Calculated properties

r2SCAN with semicore states run on amorphous In-Ga-Zn oxide (In:Ga:Zn = 4:1:1), O atom (bonded to 4 In at 2.12 to 2.31 Å), defect-free, quenched sample 1 (remark: such values missed their lab check; a learned potential made the glass) finished: C_Q(¹⁷O) = 2.74 MHz
HSE06 on r2SCAN geometries run on In-Ga-O in the amorphous phase (In:Ga at. ratio 2:1), O atom (bonded to 2 In and 1 Ga at 1.85 to 2.10 Å), quenched structure 1, no defects (remark: such values missed their lab check; a learned potential made the glass) finished: C_Q(¹⁷O) = 5.68 MHz